1. (11-20) NaRu(OH)6 surface (R-3): r²SCAN+rVV10 specific surface energy 0.56 J/m²
2. LaNiMn2N3 (P6322): r2SCAN theoretical density 5.75 g cm⁻³, formation energy with respect to competing phases 346 meV per atom, cohesive energy per atom 4.68 eV per atom, D(E_F) 0.15 per eV per atom